Calculated properties

* K2PtCl6-type K₂RuBr₆, Br-site Cl (Cl_{Br}), substituted fraction x = 1/24: r2SCAN spin polarization P close to the Fermi level -95.34 %, total spin moment ms of the cell 8 μB, maximum atom-resolved spin moment 1.514 μB